Computed values

Q: What does r²SCAN with semicore states give for an O atom (bonded to 1 In, 1 Ga and 1 Zn at 1.83 to 2.06 Å) in low-density amorphous InGaZnO4 (5.53 g/cm³) (quenched, defect-free, sample ID 7) (remark: such values missed their lab check; a learned potential made the glass)?
A: The C_Q (e²qQ/h) of ¹⁷O is 4.68 MHz.

Q: What does PBEsol give for CaCu5 [#191]?
A: The unit cell dimension a is 5.0124 Å and the cell parameter along the c axis is 3.9924 Å.
In the lab, it shows a = 5.09, c = 4.09 Å (CaCu5 type).

Q: What does PBE0-D3(BJ)//ωB97X-D3(BJ) give for the WCl2⁺ + S + 2e⁻ channel in electron ionization of gaseous WSCl2 (remark: not checked against measurements; a ground state's spin is unsure)?
A: The thermochemical reaction threshold ΔE(0 K) is 13.53 eV.

Task: estimate the r²SCAN+rVV10 result for O-substitutional Sn in freestanding ML SnO (remark: such values missed their lab check).
Answer: E(−1/−2) - E_VBM 2.69 eV, E_CBM - E(−1/−2) 0.73 eV and ε(-1/-2) vs. vacuum -3.17 eV